Relaxed structures from a DFT study of a neutral Si atom on As's site in clean InAs(110)

They can include metastable forms and reference structures, such as a clean host or a free molecule. Learned potentials proposed many of the starting structures, and made any amorphous part.

A slab (As53H12In54Si, net moment 1 μB), relaxed in r2SCAN+rVV10 with the first 24 atoms held:
120
Lattice="12.9031 0 0 0 12.1652 0 0 0 32.5" pbc="T T F"
H 0 1.01 6
H 4.301 1.01 6
H 8.602 1.01 6
H 0 7.093 6
H 4.301 7.093 6
H 8.602 7.093 6
H 2.151 3.679 6.18
H 6.452 3.679 6.18
H 10.753 3.679 6.18
H 2.151 9.761 6.18
H 6.452 9.761 6.18
H 10.753 9.761 6.18
In 0 0 7.429
In 4.301 0 7.429
In 8.602 0 7.429
As 2.151 4.562 7.429
As 6.452 4.562 7.429
As 10.753 4.562 7.429
In 0 6.083 7.429
In 4.301 6.083 7.429
In 8.602 6.083 7.429
As 2.151 10.645 7.429
As 6.452 10.645 7.429
As 10.753 10.645 7.429
In 2.151 2.937 9.519
In 6.451 2.938 9.521
In 10.753 2.938 9.521
In 2.151 9.02 9.521
In 6.452 9.02 9.52
In 10.752 9.02 9.52
As 0 1.417 9.616
As 4.301 1.417 9.616
As 8.602 1.418 9.615
As 0 7.499 9.616
As 4.301 7.499 9.616
As 8.602 7.499 9.616
As 2.151 4.446 11.691
As 6.451 4.445 11.694
As 10.753 4.445 11.695
In 0 5.965 11.746
In 4.301 5.965 11.746
In 8.602 5.964 11.746
As 2.151 10.529 11.694
As 6.452 10.529 11.692
As 10.752 10.529 11.692
In 0 12.048 11.746
In 4.301 12.048 11.746
In 8.602 12.049 11.745
As 0 1.413 13.88
As 4.301 1.413 13.88
As 8.602 1.414 13.879
In 2.15 2.933 13.852
In 6.451 2.934 13.858
In 10.754 2.934 13.858
As 0 7.498 13.879
As 4.301 7.498 13.879
As 8.602 7.495 13.879
In 2.15 9.018 13.858
In 6.452 9.016 13.854
In 10.752 9.016 13.854
As 2.151 4.448 16.013
As 6.449 4.447 16.021
As 10.756 4.447 16.021
In 0.001 5.97 16.019
In 4.3 5.97 16.019
In 8.602 5.964 16.016
As 2.151 10.528 16.023
As 6.452 10.528 16.017
As 10.753 10.528 16.017
In 0 12.049 16.02
In 4.301 12.049 16.019
In 8.602 12.049 16.016
As 8.602 1.427 18.146
As 0.003 1.416 18.157
As 4.297 1.416 18.157
In 2.151 2.943 18.181
In 6.446 2.94 18.191
In 10.758 2.94 18.191
As 0.002 7.498 18.161
As 4.299 7.498 18.161
As 8.602 7.499 18.152
In 2.15 9.022 18.194
In 6.45 9.019 18.185
In 10.754 9.019 18.185
In 0.008 5.962 20.29
In 4.293 5.962 20.29
In 8.602 5.965 20.279
As 6.455 10.532 20.342
As 10.75 10.532 20.342
In 0.007 12.054 20.291
In 4.294 12.054 20.291
In 8.602 12.068 20.275
As 2.151 4.423 20.359
As 6.45 4.434 20.363
As 10.755 4.434 20.363
As 2.15 10.505 20.374
As 0.01 1.433 22.446
As 4.29 1.433 22.446
As 8.602 1.43 22.44
As 4.321 7.513 22.439
As 8.602 7.525 22.424
As 12.883 7.513 22.439
In 2.15 2.987 22.625
In 6.447 2.953 22.584
In 10.757 2.953 22.584
In 2.15 9.018 22.601
In 6.456 9.061 22.559
In 10.748 9.061 22.559
In 8.602 5.562 24.126
In 4.303 11.619 24.139
In 8.602 11.624 24.144
In 12.902 11.619 24.139
In 4.433 5.602 24.219
In 12.771 5.602 24.22
Si 2.15 4.556 24.709
As 6.512 4.241 24.912
As 10.692 4.241 24.912
As 2.151 10.345 24.896
As 6.454 10.339 24.883
As 10.751 10.339 24.883

A slab (As53H12In54Si, net moment 1 μB), relaxed in r2SCAN+rVV10 with the first 24 atoms held:
120
Lattice="12.9031 0 0 0 12.1652 0 0 0 32.5" pbc="T T F"
H 0 1.01 6
H 4.301 1.01 6
H 8.602 1.01 6
H 0 7.093 6
H 4.301 7.093 6
H 8.602 7.093 6
H 2.151 3.679 6.18
H 6.452 3.679 6.18
H 10.753 3.679 6.18
H 2.151 9.761 6.18
H 6.452 9.761 6.18
H 10.753 9.761 6.18
In 0 0 7.429
In 4.301 0 7.429
In 8.602 0 7.429
As 2.151 4.562 7.429
As 6.452 4.562 7.429
As 10.753 4.562 7.429
In 0 6.083 7.429
In 4.301 6.083 7.429
In 8.602 6.083 7.429
As 2.151 10.645 7.429
As 6.452 10.645 7.429
As 10.753 10.645 7.429
In 2.151 2.939 9.521
In 6.451 2.939 9.521
In 10.753 2.939 9.522
In 2.15 9.022 9.523
In 6.452 9.022 9.523
In 10.753 9.021 9.521
As 0 1.418 9.615
As 4.301 1.417 9.616
As 8.602 1.418 9.615
As 0 7.5 9.616
As 4.301 7.5 9.615
As 8.602 7.5 9.616
As 2.151 4.449 11.691
As 6.451 4.449 11.691
As 10.753 4.448 11.694
In 0.001 5.968 11.749
In 4.301 5.969 11.748
In 8.602 5.968 11.749
As 2.15 10.53 11.696
As 6.452 10.53 11.696
As 10.753 10.53 11.692
In 4.301 12.05 11.748
In -0.001 12.05 11.746
In 8.603 12.05 11.746
As 0 1.418 13.876
As 4.301 1.417 13.878
As 8.602 1.418 13.876
In 2.15 2.94 13.857
In 6.452 2.94 13.857
In 10.753 2.94 13.862
As 0.001 7.5 13.88
As 4.301 7.501 13.88
As 8.601 7.5 13.88
In 2.151 9.023 13.865
In 6.451 9.023 13.865
In 10.753 9.019 13.858
As 2.152 4.454 16.015
As 6.45 4.454 16.015
As 10.753 4.459 16.019
In 0.004 5.98 16.028
In 4.301 5.981 16.03
In 8.598 5.98 16.028
As 2.151 10.534 16.028
As 6.451 10.534 16.028
As 10.753 10.532 16.017
In 4.301 12.057 16.022
In 8.604 12.055 16.017
In 12.902 12.055 16.017
As 8.606 1.43 18.144
As 12.899 1.43 18.143
As 4.301 1.421 18.156
In 2.151 2.948 18.187
In 6.451 2.948 18.187
In 10.753 2.96 18.195
As 0.006 7.519 18.158
As 4.301 7.502 18.166
As 8.596 7.519 18.158
In 2.162 9.041 18.218
In 6.44 9.041 18.218
In 10.753 9.033 18.196
As 2.166 4.463 20.328
As 6.436 4.462 20.329
In 0.015 5.994 20.298
In 8.587 5.994 20.298
In 0.003 12.069 20.278
In 4.301 12.053 20.293
In 8.599 12.069 20.278
As 10.753 4.47 20.352
In 4.301 6.048 20.38
As 2.143 10.527 20.391
As 6.459 10.527 20.391
As 10.753 10.534 20.358
As 0.002 1.46 22.418
As 4.301 1.453 22.431
As 8.601 1.46 22.417
As 0.005 7.552 22.444
As 8.597 7.552 22.444
Si 4.301 7.577 22.453
In 2.155 2.991 22.553
In 6.448 2.991 22.553
In 10.753 2.981 22.565
In 2.195 9.032 22.647
In 6.407 9.032 22.647
In 10.753 9.062 22.592
In 4.302 5.633 24.121
In 8.617 5.565 24.132
In 12.887 5.565 24.132
In 0.004 11.672 24.143
In 8.599 11.672 24.143
In 4.301 11.664 24.163
As 2.157 4.311 24.844
As 6.445 4.309 24.846
As 10.752 4.271 24.882
As 2.136 10.42 24.921
As 6.466 10.42 24.921
As 10.753 10.393 24.877

A slab (As53H12In54Si, net moment 0.9 μB), relaxed in r2SCAN+rVV10 with the first 24 atoms held:
120
Lattice="12.9031 0 0 0 12.1652 0 0 0 32.5" pbc="T T F"
H 0 1.01 6
H 4.301 1.01 6
H 8.602 1.01 6
H 0 7.093 6
H 4.301 7.093 6
H 8.602 7.093 6
H 2.151 3.679 6.18
H 6.452 3.679 6.18
H 10.753 3.679 6.18
H 2.151 9.761 6.18
H 6.452 9.761 6.18
H 10.753 9.761 6.18
In 0 0 7.429
In 4.301 0 7.429
In 8.602 0 7.429
As 2.151 4.562 7.429
As 6.452 4.562 7.429
As 10.753 4.562 7.429
In 0 6.083 7.429
In 4.301 6.083 7.429
In 8.602 6.083 7.429
As 2.151 10.645 7.429
As 6.452 10.645 7.429
As 10.753 10.645 7.429
In 2.151 2.939 9.52
In 6.451 2.939 9.523
In 10.753 2.939 9.523
In 2.15 9.022 9.522
In 6.452 9.022 9.522
In 10.752 9.022 9.522
As 0 1.417 9.615
As 4.301 1.417 9.615
As 8.602 1.417 9.616
As 0 7.5 9.616
As 4.301 7.5 9.616
As 8.602 7.499 9.616
As 2.151 4.449 11.688
As 6.45 4.448 11.695
As 10.754 4.447 11.695
In 0.001 5.97 11.75
In 4.3 5.97 11.75
In 8.602 5.966 11.747
As 2.15 10.532 11.693
As 6.452 10.53 11.694
As 10.752 10.53 11.694
In -0.001 12.052 11.748
In 4.302 12.052 11.748
In 8.602 12.053 11.75
As 0.001 1.418 13.877
As 4.3 1.418 13.877
As 8.602 1.423 13.88
In 2.15 2.945 13.858
In 6.449 2.944 13.867
In 10.755 2.944 13.867
As 0.001 7.499 13.883
As 4.3 7.499 13.883
As 8.602 7.496 13.88
In 2.151 9.023 13.862
In 6.453 9.019 13.86
In 10.751 9.019 13.86
As 2.151 4.439 16.023
As 6.446 4.458 16.026
As 10.758 4.458 16.026
In 0.013 5.98 16.035
In 4.288 5.98 16.035
In 8.602 5.974 16.027
As 2.15 10.536 16.02
As 6.454 10.536 16.017
As 10.75 10.536 16.017
In 4.303 12.059 16.022
In 8.602 12.064 16.024
In 12.901 12.059 16.022
As 0.014 1.435 18.14
As 4.287 1.435 18.14
As 8.602 1.439 18.151
In 6.44 2.954 18.205
In 10.764 2.954 18.205
As 4.305 7.512 18.171
As 8.602 7.522 18.154
As 12.899 7.513 18.171
In 2.15 9.031 18.198
In 6.448 9.042 18.199
In 10.756 9.042 18.199
In 2.15 3.006 18.268
In 0.06 5.951 20.301
In 4.241 5.951 20.301
In 8.602 5.994 20.288
In 0.006 12.093 20.287
In 4.295 12.093 20.287
In 8.602 12.078 20.285
Si 2.151 4.456 20.369
As 6.45 4.476 20.352
As 10.754 4.476 20.352
As 2.151 10.543 20.357
As 6.447 10.547 20.361
As 10.757 10.547 20.361
As 0.019 1.472 22.441
As 4.282 1.472 22.441
As 8.602 1.469 22.428
As 8.602 7.546 22.438
As 4.312 7.552 22.428
As 12.892 7.552 22.428
In 6.442 2.989 22.568
In 10.763 2.989 22.568
In 2.15 3.064 22.553
In 2.151 9.063 22.587
In 6.455 9.078 22.596
In 10.749 9.078 22.596
In 0.005 5.59 24.147
In 4.295 5.59 24.147
In 8.602 5.567 24.14
In -0.001 11.667 24.143
In 4.302 11.667 24.143
In 8.602 11.678 24.146
As 2.15 4.313 24.909
As 6.447 4.296 24.876
As 10.757 4.296 24.877
As 2.151 10.391 24.884
As 6.457 10.399 24.893
As 10.747 10.399 24.893

A slab (As53H12In54Si, net moment 0.7 μB), relaxed in r2SCAN+rVV10 with the first 24 atoms held:
120
Lattice="12.9031 0 0 0 12.1652 0 0 0 32.5" pbc="T T F"
H 0 1.01 6
H 4.301 1.01 6
H 8.602 1.01 6
H 0 7.093 6
H 4.301 7.093 6
H 8.602 7.093 6
H 2.151 3.679 6.18
H 6.452 3.679 6.18
H 10.753 3.679 6.18
H 2.151 9.761 6.18
H 6.452 9.761 6.18
H 10.753 9.761 6.18
In 0 0 7.429
In 4.301 0 7.429
In 8.602 0 7.429
As 2.151 4.562 7.429
As 6.452 4.562 7.429
As 10.753 4.562 7.429
In 0 6.083 7.429
In 4.301 6.083 7.429
In 8.602 6.083 7.429
As 2.151 10.645 7.429
As 6.452 10.645 7.429
As 10.753 10.645 7.429
In 2.149 2.94 9.522
In 6.453 2.94 9.522
In 10.752 2.941 9.524
In 2.151 9.024 9.524
In 6.451 9.024 9.524
In 10.752 9.021 9.521
As -0.001 1.417 9.616
As 4.301 1.418 9.615
As 8.603 1.417 9.616
As 0.001 7.5 9.616
As 4.301 7.501 9.611
As 8.601 7.499 9.616
As 2.151 4.449 11.692
As 6.451 4.449 11.692
As 10.753 4.454 11.694
In 4.301 5.974 11.746
As 2.151 10.531 11.697
As 6.452 10.53 11.697
As 10.753 10.526 11.695
In 8.604 12.049 11.747
In 12.902 12.048 11.747
In 4.301 12.053 11.749
In 0.003 5.974 11.754
In 8.599 5.974 11.754
As 4.301 1.418 13.881
As 8.606 1.419 13.876
As 12.9 1.419 13.875
In 2.149 2.94 13.86
In 6.453 2.94 13.86
In 10.753 2.947 13.862
As 0.006 7.505 13.886
As 4.301 7.486 13.877
As 8.596 7.506 13.886
In 2.164 9.027 13.873
In 6.438 9.028 13.873
In 10.753 9.02 13.865
As 2.165 4.459 16.005
As 6.438 4.459 16.006
As 10.753 4.466 16.019
In 0.013 5.979 16.033
In 8.59 5.979 16.033
As 2.145 10.537 16.037
As 6.457 10.537 16.038
As 10.753 10.545 16.02
In 0.003 12.066 16.023
In 4.301 12.054 16.026
In 8.599 12.065 16.023
In 4.302 6.032 16.09
As 0.004 1.443 18.153
As 4.301 1.438 18.155
As 8.599 1.442 18.153
In 2.156 2.976 18.19
In 6.447 2.976 18.191
In 10.753 2.963 18.191
As 0.006 7.534 18.153
Si 4.301 7.515 18.16
As 8.597 7.534 18.153
In 2.212 8.994 18.207
In 6.391 8.994 18.208
In 10.753 9.036 18.192
In 0.009 5.995 20.278
In 4.302 6.049 20.259
In 8.595 5.995 20.277
As 2.141 10.55 20.349
As 6.462 10.55 20.349
In 0 12.087 20.292
In 4.301 12.074 20.291
In 8.603 12.087 20.293
As 2.162 4.464 20.366
As 6.441 4.464 20.366
As 10.753 4.464 20.357
As 10.753 10.548 20.351
As 4.301 1.465 22.44
As 8.608 1.461 22.447
As 12.898 1.462 22.446
As 0.007 7.55 22.429
As 8.595 7.55 22.429
As 4.302 7.549 22.46
In 2.148 2.99 22.585
In 6.455 2.991 22.585
In 10.753 2.995 22.586
In 2.157 9.086 22.58
In 6.445 9.087 22.58
In 10.753 9.069 22.574
In -0.001 5.587 24.141
In 8.604 5.587 24.141
In 4.302 5.586 24.156
In 0.001 11.656 24.152
In 4.302 11.664 24.154
In 8.603 11.656 24.153
As 2.148 4.306 24.886
As 6.456 4.306 24.886
As 10.753 4.309 24.889
As 2.152 10.383 24.896
As 6.452 10.384 24.896
As 10.754 10.372 24.884

A slab (As53H12In54Si, net moment 0.7 μB), relaxed in r2SCAN+rVV10 with the first 24 atoms held:
120
Lattice="12.9031 0 0 0 12.1652 0 0 0 32.5" pbc="T T F"
H 0 1.01 6
H 4.301 1.01 6
H 8.602 1.01 6
H 0 7.093 6
H 4.301 7.093 6
H 8.602 7.093 6
H 2.151 3.679 6.18
H 6.452 3.679 6.18
H 10.753 3.679 6.18
H 2.151 9.761 6.18
H 6.452 9.761 6.18
H 10.753 9.761 6.18
In 0 0 7.429
In 4.301 0 7.429
In 8.602 0 7.429
As 2.151 4.562 7.429
As 6.452 4.562 7.429
As 10.753 4.562 7.429
In 0 6.083 7.429
In 4.301 6.083 7.429
In 8.602 6.083 7.429
As 2.151 10.645 7.429
As 6.452 10.645 7.429
As 10.753 10.645 7.429
In 2.149 2.941 9.522
In 6.453 2.941 9.522
In 10.752 2.945 9.525
In 2.164 9.025 9.528
In 6.439 9.025 9.528
In 10.753 9.019 9.522
As 4.301 1.417 9.616
As 8.605 1.419 9.614
As 12.9 1.419 9.614
As 0.005 7.502 9.617
As 4.301 7.484 9.616
As 8.597 7.502 9.617
As 2.165 4.455 11.681
As 6.437 4.454 11.681
As 10.753 4.46 11.693
As 2.144 10.531 11.704
As 6.459 10.531 11.704
As 10.753 10.537 11.693
In 4.301 12.045 11.746
In 0.003 12.056 11.746
In 8.599 12.057 11.747
In 0.012 5.972 11.754
In 4.301 6.025 11.813
In 8.59 5.972 11.755
As 0.003 1.429 13.878
As 4.301 1.425 13.877
As 8.599 1.43 13.879
In 10.753 2.95 13.856
In 2.155 2.962 13.855
In 6.447 2.962 13.855
As 0.005 7.523 13.876
Si 4.301 7.506 13.882
As 8.597 7.523 13.876
In 2.212 8.986 13.863
In 6.39 8.986 13.864
In 10.753 9.024 13.856
As 2.165 4.467 16.026
As 6.437 4.467 16.027
As 10.753 4.468 16.017
In 0.01 5.984 16.006
In 4.301 6.042 15.975
In 8.592 5.984 16.006
As 2.142 10.55 16.009
As 6.461 10.549 16.009
As 10.753 10.55 16.016
In 0.001 12.075 16.024
In 4.301 12.061 16.019
In 8.601 12.075 16.024
As 0.007 7.525 18.145
As 8.595 7.525 18.145
As 4.301 1.441 18.153
As 8.606 1.445 18.16
As 12.9 1.445 18.16
In 2.151 2.967 18.192
In 6.451 2.966 18.192
In 10.752 2.973 18.192
As 4.301 7.511 18.17
In 10.753 9.041 18.184
In 2.162 9.052 18.183
In 6.44 9.052 18.183
In 0.003 6.006 20.282
In 4.301 6.005 20.307
In 8.599 6.005 20.282
In 0 12.08 20.29
In 4.301 12.083 20.289
In 8.603 12.08 20.29
As 2.151 4.465 20.362
As 6.451 4.465 20.362
As 10.753 4.471 20.36
As 2.151 10.545 20.36
As 6.452 10.545 20.36
As 10.753 10.541 20.354
As 4.301 1.464 22.443
As 8.604 1.462 22.443
As 12.901 1.462 22.443
As 0.002 7.546 22.441
As 8.6 7.546 22.441
As 4.301 7.546 22.464
In 2.149 2.991 22.586
In 6.453 2.991 22.586
In 10.753 2.994 22.582
In 2.151 9.077 22.588
In 6.451 9.077 22.587
In 10.752 9.073 22.583
In -0.001 5.577 24.149
In 8.603 5.577 24.149
In 4.301 5.573 24.165
In -0.001 11.66 24.153
In 4.301 11.662 24.153
In 8.603 11.66 24.153
As 2.147 4.294 24.896
As 6.456 4.294 24.897
As 10.753 4.296 24.893
As 2.15 10.383 24.897
As 6.452 10.383 24.897
As 10.753 10.377 24.892
